Simulation summary

Within r2SCAN+rVV10, Si-doped m-Hf0.5Zr0.5O2 (P21/c), 6.25 cat% Si (εxx = εyy = +3% referred to the polar phase's (001) plane, this phase's own lowest-energy orientation, one SQS realization, Hf15Zr15Si2O64) is found to have a V/N_cation of 35.39 Å³ and a mean in-plane stress (tensile positive) of 5.7 GPa. the gas-phase electron-impact dissociative ionization TiCl3(NH3) + e⁻ → NH3⁺ + TiCl3 + 2e⁻ was studied in CCSD(T)//ωB97X-D3(BJ) (remark: not checked against measurements; some of this molecule's thresholds have a large triples correction), where its reaction threshold energy from thermochemistry at 0 K equals 11.44 eV. the aqueous oxidation of the Ge-H bond of Ge(GeH3)(OH)2-H (a cluster model of germanium) by HO2⁻ (3 further explicit waters, etchant at 1 mol/L, an alternative to the lowest path found, one-step oxidation) was studied in ωB97M-V/SMD//B3LYP-D4 (remark: this method missed its lab check; probably too high, as this functional overestimates saddles with a long O-O bond; ωB97M-V's barriers for Ge and SiGe are far above those from measured etch rates), where its Gibbs energy of activation at 25 °C taken as the largest increase from the reactants or any preceding minimum equals 128.7 kJ/mol. Within r2SCAN-D4/SMD//B3LYP-D4, HF-induced rupture of the Si–Si bond in the model silicon cluster Si(SiH3)F2-SiH3 in water with HCl present (associative reaction path, 1 M etchant as a preformed complex, 3 added explicit waters) (remark: this method missed its lab check; the change with temperature is unreliable) is found to have a decadic logarithm of the Eyring–Polanyi rate per bond in s⁻¹ at 80 °C with the pre-formed etchant complex at 1 mol dm⁻³ of -4.0. The reaction Si-N + H2 → Si-H + H-N of one molecule with one Si-N bond in Si3N4 in non-crystalline form (lowest obtained in a survey of bonds of the same type) was studied in PBE0-D3(BJ) on r2SCAN+rVV10 geometries (remark: the same calculation in r2SCAN+rVV10 missed its lab check on reaction energies; a learned potential made the glass; the attacked bond doesn't fully break), where its E(product) − E(empty glass) − E(free molecule) equals -0.55 eV. *CH3NH2 → *CH3NH + *H on Mo3Si(110) (Si-terminated) was studied in RPBE//rev-vdW-DF2, where its energy barrier for the surface reaction from the adsorbed initial state equals 1.41 eV and its apparent activation energy relative to the gas-phase reactant equals 0.79 eV. Os on W's site in free-standing monolayer 2H-WS2 was studied in r2SCAN+rVV10 (remark: such values missed their lab check), where its ε(2+/+) − Ev equals -0.08 eV, its Ec − ε(2+/+) equals 2.06 eV, its CTL (+2/+1) w.r.t. vacuum equals -6.04 eV, its ε(+/0) − Ev equals 0.78 eV, its Ec − ε(+/0) equals 1.19 eV and its CTL (+1/0) w.r.t. vacuum equals -5.17 eV. Within rev-vdW-DF2, C–O bond scission in CO* to give C* and O* on Ir(111) at a precoverage of 3.9 C/nm² (surface cell area 1.03 nm²) (remark: this method missed its lab check on clean surfaces' barriers; the barrier may be too high, as the path starts above the reactants' lowest state; the search may have missed a lower arrangement of the layer) is found to have an energy barrier for the surface reaction from the adsorbed initial state of 3.86 eV, a reverse activation energy relative to the separately adsorbed products of 1.50 eV, an apparent activation energy relative to the gas-phase reactant of 1.82 eV and a ΔΔE_TS (covered − clean, each vs. gas phase) of 0.88 eV. Within harmonic transition-state theory on optB88-vdW//rev-vdW-DF2, the CCCC_ad → CCC_ad + Cad step on the Al-terminated γ-TiAl(110) slab (remark: the same calculation in rev-vdW-DF2 missed its lab check on barriers; the surface itself rearranges) is found to have a base-10 logarithm of the forward reaction rate constant in s⁻¹ at 200 °C of 4.1, a base-10 logarithm of the forward reaction rate constant in s⁻¹ at 300 °C of 5.7, a base-10 logarithm of the forward reaction rate constant in s⁻¹ at 400 °C of 6.9 and a log10 of the backward rate constant in site⁻¹ s⁻¹ at 300 °C and unit coverages of -0.4. Within RPBE//rev-vdW-DF2, the decomposition of adsorbed Mo(C6H6)(NH2) to adsorbed Mo(NH2) and C6H6 over the Mo/N-terminated (001) surface of β-Mo2N (remark: this method puts whole depositions too far uphill) is found to have a reaction energy with each species adsorbed separately of 0.19 eV. Within r2SCAN + T-matrix and Boltzmann transport, As_B in c-boron phosphide (q = +1, 1 unpaired spin, defect density 1e20 cm⁻³, without phonon-carrier scattering) (remark: this method missed its lab check on dopants that give free carriers; leaves out scattering by the defect's spin or reorientation) is found to have a decrease in the lattice contribution to the thermal conductivity at room temperature of 69 % and a thermal resistivity increment ΔW (300 K) of 4.7 m K/kW. 4H-SiC (P63mc) doped with 7.6×10²⁰ cm⁻³ Sn (1.56% of the C sublattice) (ordered array of neutral impurities on hexagonal (h) sites, 4 nearest-neighbor Si, pure host's r2SCAN lattice, local symmetry 3m, spin-orbit coupling neglected) was studied in DFT-r2SCAN (remark: not checked against measurements), where its theoretical host Eg without dopants equals 2.605 eV. Within PBE0-D3(BJ)/SMD//B3LYP-D4, Si-O scission by HF(aq) + H3O⁺(aq) in Si(OH)3-OSn(OH)3 (Sn silicate cluster) (associative reaction path, 1 M etchant as a preformed complex, 3 added explicit waters) (remark: this method missed its lab check; includes the metal's uptake of water; the metal may hold too few waters; forms with a further bridge, which can be much lower, were left out) is found to have a Gibbs energy ΔG of the post-reactive complex relative to the reactants at infinite separation (25 °C) of -50.1 kJ/mol. W in Im-3m (under a constant hydrostatic pressure of 4 GPa, in tension along [100], other stresses relaxed, stress and strain counted from the hydrostatic state) was studied in DFT-r2SCAN, where its true stress in tension at 1% strain equals 4.63 GPa, its true stress in tension at 2.5% strain equals 10.9 GPa, its true stress in tension at 5% strain equals 19.7 GPa, its true stress in tension at 7.5% strain equals 26.5 GPa, its true stress in tension at 10% strain equals 30.8 GPa and its true stress in tension at 12.5% strain equals 32.5 GPa. The reaction MoOF4 → MoOF3* + F* at a full inhibitor layer of acetic acid (bound by AcOH + OH* → C2H3O2* + H2O; 5.4 per nm²), less one molecule per cell, on amorphous Al2O3 with 7.2 OH per nm² (1.11 nm² cell) was studied in rev-vdW-DF2//r2SCAN+rVV10 (remark: not checked against measurements; one patch of a glass that a learned potential made; the reference layer relaxed to a lower form; the slab has a lower form), where its saddle-point energy relative to the isolated reactants equals 0.68 eV, its activation barrier relative to the adsorbed state equals 1.54 eV, its shift of the transition-state energy by the inhibitor, inhibited less uninhibited surface, each at its best site equals 1.12 eV and its adsorbed-product state energy with respect to the isolated reactants equals 0.25 eV. Within harmonic transition-state theory on rev-vdW-DF2, the reaction RuCp2* + H* → Ru(Cp)* + CpH* on Ru(10-15) (remark: this method missed its lab check on barriers; only an estimate, as no saddle converged) is found to have a 200 °C forward rate constant per site at unit coverages, log10(k/s⁻¹) of -1.8, a 300 °C forward rate constant per site at unit coverages, log10(k/s⁻¹) of 0.9, a 400 °C forward rate constant per site at unit coverages, log10(k/s⁻¹) of 2.8 and a log10 of the backward rate constant in site⁻¹ s⁻¹ at 300 °C and unit coverages of -7.9. the aqueous oxidation of the Si-H bond of Si(SiH3)(SnH3)(OH)-H (a cluster model of SiGeSn) by HO2⁻ (3 further explicit waters, etchant at 1 mol/L, multistep oxidation) was studied in r2SCAN-D4/SMD//B3LYP-D4 (remark: this method missed its lab check), where its Gibbs energy of activation at 25 °C taken as the largest increase from the reactants or any preceding minimum equals 35.9 kJ/mol and its common logarithm of the transition-state theory (TST) rate per bond per second in 1 molar etchant at 25 °C equals 6.5. 3C-SiC:B (F-43m, [B] = 1.8×10²¹ cm⁻³, 3.7% of Si sites) (neutral dopants in a periodic supercell, undoped r2SCAN lattice parameters, without SOC) was studied in LAK on r2SCAN geometries (remark: the same calculation in HSE06 missed its lab check), where its m_opt (pristine host, rigid-band model, equal hole density) equals 0.715 mₑ and its unscreened Drude plasma frequency of the pure host with equivalent rigid-band hole doping equals 1.86 eV. An In atom (bonded to 5 O; to 6 O without the defect; 2.64 Å from the defect) at an O vacancy holding two H (charge +2; as one H on metal and a hydroxyl; the missing O was bonded to 2 In and 1 Zn; nearest metals In at 2.0 Å, In at 2.3 Å, Zn at 2.7 Å, Ga at 3.4 Å and Ga at 3.6 Å) in am-InGaZnO4 was studied in HSE06 on r2SCAN geometries (remark: such values missed their lab check, which had only other elements; a learned potential made the glass; the structure isn't a minimum in HSE06), where its ¹¹⁵In NMR quadrupolar coupling parameter C_Q equals 342 MHz. Within optB88-vdW//rev-vdW-DF2, CH3CH* dissociation to CH2CH* + H* at the (110) surface of molybdenum (remark: not checked against measurements) is found to have a reaction energy with each species adsorbed separately of -0.63 eV. the aqueous cleavage of the Si-O bond of Si(OH)2(O⁻)-OSiH3 (a cluster model of SiO2 in an alkali) by acid hydrolysis with H3O⁺ (associative attack at 1 molar etchant, with 3 more water molecules included explicitly) was studied in ωB97M-V/SMD//B3LYP-D4 (remark: this method missed its lab check; in ωB97M-V/SMD it lies below a neighboring minimum, so is no barrier from that side), where its ΔG(TS2, 2 H transfers) vs. separated reactants at 25 °C equals 5.1 kJ/mol and its Gibbs free energy change from the isolated reactants to the third transition state (coupled Si-O cleavage and H transfer) at 25 °C equals 2.8 kJ/mol. the gas-phase reaction BH3(NH3) → BH3 + NH3 was studied in PBE0-D3(BJ), where its B-N bond length to the leaving ligand in the reactant equals 1.637 Å, its total WMBO to the leaving ligand equals 0.74, its relaxed force constant of the breaking bond equals 195 N/m, its Q_Bader(L), L = leaving ligand, reactant geometry equals 0.08 e and its unrelaxed electronic dissociation energy equals 205 kJ/mol. An O atom (neighbours Zn at 1.95 Å (which has 4 O), In at 2.06 Å (6 O), In at 2.08 Å (5 O)) in a-In–Ga–Zn–O with cation ratio In:Ga:Zn = 3:1:2 (quenched structure 7, no defects) was studied in r2SCAN ΔSCF (remark: not checked against measurements; a learned potential made the glass), where its O 1s core-level binding energy shift relative to the O average in the defect-free film equals -0.37 eV. a 5-layer stack of BN in Ab Ca Ab Bc Ca stacking (stacking written from the bottom layer up, anion sites capitalized) was studied in DFT (LDA) (remark: not checked against measurements; the LDA lacks long-range dispersion), where its interlayer binding energy per van der Waals gap equals 10.29 meV/Å^2. cubic Au1 Li2 Sn1 in F-43m, No. 216 (after r2SCAN structural relaxation) was studied in LAK, where its ρ₀λ product (constant mean free path approximation) equals 12.0 ×10⁻¹⁶ Ω m². gaseous HN3 (name: hydrazoic acid) was studied in ωB97X-D3(BJ), where its N-N bond length (min.) equals 1.120 Å, its length of the longest nitrogen–nitrogen bond equals 1.237 Å and its N–H bond length equals 1.018 Å. the IrSi(011) slab with one Hf atom substituted at the Ir site 0.8 Å below its Si-terminated surface (indexed with b < a < c) was studied in RPBE on rescaled rev-vdW-DF2 geometries (remark: the same calculation in rev-vdW-DF2 missed its lab check on pure metals), where its Hf-for-Ir substitution energy vs. solid hafnium and iridium equals 0.38 eV. The reaction O-H* + O-GaEt2* → (O)2GaEt* + C2H6 (later ligand exchange; following O-H* + GaEt3 → O-GaEt2* + C2H6; the grafted Ga is bonded to one O and one OH of the surface) on hexagonal wurtzite ZnO(0001) surface hydroxylated with 5.6 bridge-bonded OH per nm² (1.08 nm² surface cell) was studied in rev-vdW-DF2//r2SCAN+rVV10 (remark: r2SCAN+rVV10 missed its lab check on barriers; may be largely strain; the polar slab has an unscreened field), where its activation barrier equals 1.25 eV and its energy barrier of the reverse surface reaction, from adsorbed products equals 0.82 eV. Within scalar-relativistic CCSD(T), an isolated neutral Zr–Bi atom pair (lowest-energy electronic solution found, head-on encounter, energy as ECM) (remark: not checked against measurements) is found to have a minimum interatomic separation R_min in a collision at 1000 eV of 0.745 Å and a minimum interatomic separation R_min in a collision at 3000 eV of 0.541 Å. Within PBEsol ΔSCF on r2SCAN+rVV10 geometries, a Hf atom (in C9H24HfN3; bonded to 3 N, and to 2 O of the surface) of the adsorbed product of the step O-H* + Hf(NEtMe)4 → O-Hf(NEtMe)3* + HNEtMe on hydroxylated α-cristobalite SiO2(101) (single silanols, 4.9 OH/nm²) (adsorbate coverage of 0.61 per nm²) (remark: not checked against measurements; the product may have lower forms; less sure for a transition metal in a compound) is found to have a chemical shift of the Hf 4f7/2 binding energy relative to hafnium bonded to 4 nitrogen atoms in gaseous tetrakis(ethylmethylamido)hafnium of 0.74 eV. the gas-phase reaction TeCl2 + H2O → TeCl(OH) + HCl was studied in ωB97M-V//PBE0-D3(BJ) (remark: not checked against measurements), where its ΔH_rxn at 298 K equals 44.4 kJ/mol, its ΔGr at 298 K and 1 bar equals 44 kJ/mol, its ΔGr at 500 K and 1 bar equals 43 kJ/mol and its ΔGr at 700 K and 1 bar equals 42 kJ/mol. Si–N bond cleavage in Si(NHSiH3)2(OH)-NHSiH3 (silicon nitride cluster model) via acid hydrolysis with aqueous H3O⁺ (associative attack at 1 molar etchant, with 3 more water molecules included explicitly) was studied in ωB97M-V/SMD//B3LYP-D4 (remark: this method missed its lab check), where its free energy of the pre-reaction complex with respect to the isolated reactants at 25 °C equals 21.8 kJ/mol, its Gibbs free energy of the first transition state (Si-O bond formation) relative to the separated reactants at 25 °C equals 47.3 kJ/mol, its Gibbs energy of the addition intermediate at 25 °C measured from the isolated reactants equals 37.2 kJ/mol, its Gibbs energy of the Si–N cleavage transition state (TS2) at 25 °C measured from the reactants at infinite separation equals 39.7 kJ/mol and its Gibbs energy ΔG of the post-reactive complex relative to the reactants at infinite separation (25 °C) equals -27.3 kJ/mol.